First-principles data

amorphous HfO2 surface with an OH density of 6.7 nm⁻², tris(methylcyclopentadienyl)yttrium adsorbed on a full inhibitor layer of butanethiol (bound by BuSH + OH* → C4H9S* + H2O; 3.3 per nm²), surface cell area 1.19 nm², p = 10 Pa
functional: transition-state theory on HSE06-D3(BJ)//r2SCAN+rVV10
remark: not checked against measurements; crowded by its periodic images; one patch of a glass that a learned potential made; with estimated vibrations
log₁₀ of the equilibrium fractional surface coverage of the undissociated molecule at 250 °C, reactions excluded: -6.3

hydroxylated rutile SnO2(110), with 4.7 terminal OH and 4.7 bridging OH per nm², reaction O-H* + Hf(NMe2)4 → O-Hf(NMe2)3* + HNMe2 (Hf(NMe2)4 = tetrakis(dimethylamido)hafnium), 1.29 nm² cell, gas at 10 Pa
functional: transition-state theory on rev-vdW-DF2//r2SCAN+rVV10
remark: this method missed its lab check on sticking probabilities; a lower, reacted state exists; an upper limit; no saddle was found; sensitive to the slab's thickness
log10 of the fraction of impinging molecules that react at 250 °C: 0.0

pristine W(110), reaction MoCl5 → MoCl4* + Cl* at a full inhibitor layer of phenylphosphonic acid (bound by PhPO3H2 → PC6H6O3* + ½ H2; 2.0 per nm²), less one molecule per cell,, surface cell area 1.48 nm², p = 10 Pa
functional: transition-state theory on rev-vdW-DF2//r2SCAN+rVV10
remark: not checked against measurements; from a constrained structure, not a true saddle; with estimated vibrations
Arrhenius activation energy of the reaction from the adsorbed state at 400 °C: 0.12 eV
decadic logarithm of the rate coefficient in s⁻¹ for reaction out of the adsorbed state at 400 °C: 12.3
log10 of the forward rate per site in s⁻¹ at 400 °C, ignoring the reverse reaction: 4.1

TiN(111) with a full layer of O in the places of the next N, and H on one O in three, carrying the product of O-H* + WF6 → O-WF5* + HF, reaction WF5* + H2 → WHF4* + HF, cell footprint 0.93 nm²
functional: rev-vdW-DF2//r2SCAN+rVV10
remark: not checked against measurements
Ea from the adsorbed state: 1.93 eV
apparent barrier (transition state vs. separated reactants): 1.83 eV
energy of the adsorbed products relative to the separated reactants: 1.27 eV
ΔE_rxn (separated reactants → separated products): 1.37 eV
desorption energy E_des of the gas-phase product: 0.10 eV

(2×1) oxygen-covered Mo(110) surface (½ ML in threefold sites), reaction MoF6 → MoF5* + F*, surface cell area 1.12 nm², p = 10 Pa
functional: transition-state theory on r2SCAN+rVV10
remark: this method missed its lab check on sticking probabilities; from a constrained structure, not a true saddle; includes a rearrangement of the surface; its electronic state is in doubt; with estimated vibrations
Arrhenius activation energy of the reaction from the adsorbed state at 250 °C: 0.73 eV
log₁₀ of the Arrhenius prefactor for the surface reaction starting from the adsorbed state, in s⁻¹, at 250 °C: 13.4
decadic logarithm of the rate coefficient in s⁻¹ for reaction out of the adsorbed state at 250 °C: 6.4
log10 of the forward rate per site in s⁻¹ at 250 °C, ignoring the reverse reaction: 4.2

Si0.5Ge0.5(100)-(2×1), with one H on each dimer atom, reaction Ge-H* + MoOCl4 → Ge-MoOCl3* + HCl, 1.22 nm² cell, gas at 10 Pa
functional: transition-state theory on optB88-vdW//r2SCAN+rVV10
remark: r2SCAN+rVV10 missed its lab check on sticking probabilities; an electron probably moves on adsorption; one random arrangement of the alloy; with estimated vibrations
Arrhenius activation energy of the reaction from the adsorbed state at 250 °C: 0.87 eV
decadic logarithm of the rate coefficient in s⁻¹ for reaction out of the adsorbed state at 250 °C: 4.7

amorphous MoO3 with 4.1 OH/nm² (model of the native oxide on Mo), reaction [C2H3O2]* + MoCl5 → Cl* + [C2H3O2]MoCl4* at a full inhibitor layer of acetic acid (bound by AcOH + OH* → C2H3O2* + H2O; 4.1 per nm²), less one molecule per cell,, surface cell area 1.46 nm², p = 10 Pa
functional: transition-state theory on optB88-vdW//r2SCAN+rVV10
remark: not checked against measurements; a structure isn't fully relaxed; an unconfirmed saddle; one patch of a glass that a learned potential made; the product can fall back, so it assumes a further step that takes 1 s; the reference layer relaxed to a lower form; with estimated vibrations
base-10 logarithm of the per-site net rate in s⁻¹ at 250 °C, assuming no competing reactions: -6.3
base-10 logarithm of the per-site net rate in s⁻¹ at 400 °C, assuming no competing reactions: -7.9
base-10 logarithm of the per-site net rate in s⁻¹ at 550 °C, assuming no competing reactions: -8.9

a-SiO2 surface terminated by 4.1 Si-CH3 nm⁻², reaction Ru(PhEt)(Et-chd) → Ru(PhEt)* + Et-chd (Ru(PhEt)(Et-chd) = (1-ethyl-1,4-cyclohexadiene)(ethylbenzene)ruthenium), surface cell area 1.45 nm², p = 10 Pa
functional: transition-state theory on r2SCAN+rVV10
remark: this method missed its lab check on sticking probabilities; a lower path may exist; an upper limit; from a constrained structure, not a true saddle; may include the release of crowding strain; one patch of a glass that a learned potential made; the slab may have a lower form; with estimated vibrations
Arrhenius activation energy of the reaction from the adsorbed state at 250 °C: 2.96 eV
log₁₀ of the Arrhenius prefactor for the surface reaction starting from the adsorbed state, in s⁻¹, at 250 °C: 10.5
decadic logarithm of the rate coefficient in s⁻¹ for reaction out of the adsorbed state at 250 °C: -18.0
log10 of the fraction of impinging molecules that react at 250 °C: -30.4

pristine Cu(111), tris(dimethylamino)silane adsorbed on a full inhibitor layer of butanethiol (bound by BuSH → C4H9S* + ½ H2; 6.1 per nm²), less one molecule per cell,, cell footprint 1.48 nm²
functional: r2SCAN+rVV10
shortest H···H distance between the molecule and an inhibitor: 2.25 angstrom
height of the precursor Si atom above the topmost heavy atom of the undisturbed layer: 2.6 angstrom
total Bader charge of the adsorbed molecule: 0.01 e

pristine Ru(0001), reaction [C3H5O]* + Ru(tmm)(CO)3 → [C3H5O]Ru(tmm)(CO)2* + CO (Ru(tmm)(CO)3 = tricarbonyl(trimethylenemethane)ruthenium) at a full inhibitor layer of acetone (bound by acetone → C3H5O* + ½ H2; 4.4 per nm²), surface cell area 1.57 nm², p = 10 Pa
functional: transition-state theory on r2SCAN+rVV10
remark: not checked against measurements; from a constrained structure, not a true saddle; with estimated vibrations
log₁₀ of the Arrhenius prefactor for the surface reaction starting from the adsorbed state, in s⁻¹, at 250 °C: 12.5
decadic logarithm of the rate coefficient in s⁻¹ for reaction out of the adsorbed state at 250 °C: -10.2

amorphous InGaZnO4 surface with an OH density of 6.9 nm⁻², reaction O-H* + RuO4 → O-RuO3(OH)*, cell footprint 1.16 nm²
functional: r2SCAN+rVV10
remark: one patch of a glass that a learned potential made; the slab has a lower form
QTAIM charge of the reacting H atom at the transition state: 0.63 e
QTAIM charge of the reacting Ru atom at the transition state: 2.38 e

native oxide of Co metal (wurtzite CoO(0001) model, 5.7 bridging OH groups per nm²), inhibitor layer of ethanol (bound by EtOH + OH* → C2H5O* + H2O), cell footprint 1.40 nm²
functional: r2SCAN+rVV10
remark: this method missed its lab check on layers' densities and losses
mean reaction energy of the molecules added between 0 and 0.7 per nm²: -0.13 eV

hydroxylated hexagonal La2O3(0001), with 10.0 OH per nm², reaction [C6H6N]* + HfCl4 → Cl* + [C6H6N]HfCl3 at a full inhibitor layer of aniline (bound by aniline + OH* → C6H6N* + H2O; 3.3 per nm²), less one molecule per cell,, 1.20 nm² cell
functional: r2SCAN+rVV10
remark: not checked against measurements; in the adsorbed product the ligand only bridges to the surface; the slab has a lower form; the surface has many forms, and lower ones may exist
energy of the adsorbed products relative to the separated reactants: -1.60 eV

amorphous WO3 with an OH density of 4.1 nm⁻², as a model of native W oxide, reaction C2H5O* + H2 → EtOH + H* at a full inhibitor layer of ethanol (bound by EtOH + OH* → C2H5O* + H2O; 3.4 per nm²), cell footprint 1.46 nm²
functional: r2SCAN+rVV10
remark: one patch of a glass that a learned potential made
QTAIM charge of the reacting W atom at the transition state: 3.00 e
QTAIM charge of the reacting O atom at the transition state: -1.09 e

amorphous Si3N4 with surface densities of 4.3 NH2 and 4.3 NH per nm², reaction N-H* + Ru(EtCp)2 → N-Ru(EtCp)* + EtCpH (Ru(EtCp)2 = bis(ethylcyclopentadienyl)ruthenium) at a full inhibitor layer of pinacolborane (bound by HBpin + H* → BC6H12O2* + H2; 1.7 per nm²), surface cell area 1.16 nm², p = 10 Pa
functional: transition-state theory on r2SCAN+rVV10
remark: not checked against measurements; its edge-sharing tetrahedra may be unusually reactive; one patch of a glass that a learned potential made; the slab has a lower form; with estimated vibrations
base-10 logarithm of the per-site net rate in s⁻¹ at 150 °C, assuming no competing reactions: -26.6
base-10 logarithm of the per-site net rate in s⁻¹ at 250 °C, assuming no competing reactions: -20.8
base-10 logarithm of the per-site net rate in s⁻¹ at 350 °C, assuming no competing reactions: -17.0

AlN(0001), with NH2 on three in four of the top Al atoms and NH3 on the rest, carrying the product of N-H* + Mo(NMe2)4 → N-Mo(NMe2)3* + HNMe2, reaction Mo(NMe2)3* + H2 → MoH(NMe2)2* + HNMe2, 1.00 nm² cell, gas at 10 Pa
functional: transition-state theory on optB88-vdW//r2SCAN+rVV10
remark: not checked against measurements; its electronic state is in doubt; the polar slab has an unscreened field; the precursor's own reaction is doubtful; the reference surface relaxed to a lower form
Arrhenius activation energy of the reaction from the adsorbed state at 250 °C: 1.32 eV
decadic logarithm of the rate coefficient in s⁻¹ for reaction out of the adsorbed state at 250 °C: -2.8
log10 of the fraction of impinging molecules that react at 250 °C: -14.9